Compound & Space group & Theory & Remark & net magnetization [μB per atom] \\
\hline
Ti4NbN4 & I4/m & DFT (r2SCAN) & - & 0.0 \\
Co5Al4Si & P4/mmm, no. 123 & DFT (r2SCAN) & the magnetic order is undecided & 0.2 \\